Calculated properties

Task: estimate the HSE result for a (101) slab of CuSr2 (space group I4/mcm, tetragonal) (12.9 Å thick) (remark: doubtful: it includes the strain energy of another functional's geometry).
Answer: surface energy σ 0.4 J/m²

Task: estimate the HSE result for La2Au4Zn2AlGa (space group C222).
Answer: V/N 21 Å^3/atom